LuOsSi3 in I4mm
functional: r²SCAN
remark: without LO-TO splitting
top zone-centre optical mode: 440 1/cm

MgCaO₂ in R3̄m, -0.8% (0001) biaxial strain
functional: r2SCAN+D3(BJ)
remark: without LO-TO splitting
top zone-centre optical mode: 545 1/cm

TaZrCrRu in P4mm
functional: MACE-MPA-0 (machine-learned potential)
remark: without LO-TO splitting
top zone-centre optical mode: 225 1/cm

PbSe2 in Pa-3, +2.4% biaxial strain in the (111) plane
functional: r²SCAN
remark: without LO-TO splitting
top zone-centre optical mode: 269 1/cm

BaIrRhP2 in I-4m2
functional: GGA-PBEsol
remark: without LO-TO splitting
top zone-centre optical mode: 417 1/cm

Ca₃SiO in Imma, +2% (001) biaxial strain
functional: HSE
remark: without LO-TO splitting
top zone-centre optical mode: 377 1/cm

Ag₅In in P4/mmm
functional: HSE
remark: without LO-TO splitting
top zone-centre optical mode: 145 1/cm

Cr₄PdGaS₈ in F4̄3m
functional: r²SCAN
remark: without LO-TO splitting
top zone-centre optical mode: 394 1/cm

HgGaCl₄ in P1̄
functional: PET-MAD-S 1.6+D3(BJ) (machine-learned potential)
remark: without LO-TO splitting
top zone-centre optical mode: 387 1/cm

PbCdSe₂ in Pmc2₁
functional: GGA-PBEsol
remark: without LO-TO splitting
top zone-centre optical mode: 190 1/cm

β-KrF₂, under an applied pressure of 2 GPa
functional: r2SCAN+rVV10
remark: without LO-TO splitting
top zone-centre optical mode: 531 1/cm

B11 TiAg, sheared by +2.4% between the [100] and [001] axes
functional: r²SCAN
remark: without LO-TO splitting
top zone-centre optical mode: 302 1/cm

NbVW₂ in F4̄3m
functional: PET-OMAD-S (machine-learned potential)
remark: without LO-TO splitting
top zone-centre optical mode: 266 1/cm

rock-salt ScS in Fm-3m, -1.5% uniaxial strain along [001]
functional: GGA-PBEsol
remark: without LO-TO splitting
top zone-centre optical mode: 358 1/cm

GeF₄ in I4̄3m
functional: LDA
remark: without LO-TO splitting
top zone-centre optical mode: 747 1/cm

CuAt in F4̄3m
functional: r²SCAN
remark: without LO-TO splitting
top zone-centre optical mode: 117 1/cm

Na₂AsPS₄ in P1
functional: r2SCAN+D3(BJ)
remark: without LO-TO splitting
top zone-centre optical mode: 514 1/cm

ordered Mg₀.₅Cd₀.₅O in I4̄2d
functional: r²SCAN
remark: without LO-TO splitting
top zone-centre optical mode: 558 1/cm

Ta₂HfSi₃C₆ in P3m1
functional: MACE-MPA-0 (machine-learned potential)
remark: without LO-TO splitting
top zone-centre optical mode: 684 1/cm

Rh₃Pt₃Au₂Zn₄ in I4/mmm, uniaxial strain ε = -0.8% along [001]
functional: SevenNet-0 (machine-learned potential)
remark: without LO-TO splitting
top zone-centre optical mode: 203 1/cm

TiGe2O6 in P-31m
functional: r²SCAN
remark: without LO-TO splitting
top zone-centre optical mode: 769 1/cm

Si₂CGe in P6₃mc
functional: GGA-PBEsol
remark: without LO-TO splitting
top zone-centre optical mode: 712 1/cm

ordered ZnSe₀.₅Te₀.₅ in R3̄m
functional: PET-OMAD-S (machine-learned potential)
remark: without LO-TO splitting
top zone-centre optical mode: 175 1/cm

NbPt in Pmma, uniaxial strain ε = -0.8% along [001]
functional: SevenNet-0 (machine-learned potential)
remark: without LO-TO splitting
top zone-centre optical mode: 188 1/cm

ordered In₀.₇₅Al₀.₂₅As in I4̄2m
functional: r²SCAN
remark: without LO-TO splitting
top zone-centre optical mode: 341 1/cm

HfPtS₄ in P3̄m1
functional: rVV10
remark: without LO-TO splitting
top zone-centre optical mode: 323 1/cm

In₂GeSTe₂ in P3m1
functional: r²SCAN
remark: without LO-TO splitting
top zone-centre optical mode: 200 1/cm

NbPd₂ in Immm, -3% biaxial strain in (100), no Poisson relaxation
functional: HSE
remark: without LO-TO splitting
top zone-centre optical mode: 233 1/cm

RbC in Immm
functional: GGA-PBEsol
remark: without LO-TO splitting
top zone-centre optical mode: 1833 1/cm

LaFe₂Ge₂ in I4/mmm, uniaxial strain ε = +1.6% along [100]
functional: MACE-MPA-0 (machine-learned potential)
remark: without LO-TO splitting
top zone-centre optical mode: 256 1/cm

LiCuInAlTe₄ in I4̄, under uniaxial strain of +3% in the [110] direction, other dimensions fixed
functional: GGA-PBEsol
remark: without LO-TO splitting
top zone-centre optical mode: 341 1/cm

CaHfPt₂Sn in I4̄m2
functional: PET-OMat-S (machine-learned potential)
remark: without LO-TO splitting
top zone-centre optical mode: 175 1/cm